Calculated properties

C on Hf's site near the interface of monoclinic HfO2(001) on amorphous SiO2, 0.4 Å into monoclinic HfO2 from interface 2, site bonded to 7 O | HSE06 hybrid DFT (remark: one site in one model; this method missed its lab check) | isotropic part of the 177Hf hyperfine tensor at the atom with the largest spin, charge state -1 143.7 MHz
O vacancy close to the GaN(0001)/HfO2 interface, interface 2 between GaN (N face, (000-1)) and amorphous HfO2, 1.9 Å into the HfO2, 2 Hf nearest neighbours | HSE06 hybrid DFT (remark: one site in one model; this method missed its lab check) | isotropic part of the 177Hf hyperfine tensor at the atom with the largest spin, charge state +1 309.2 MHz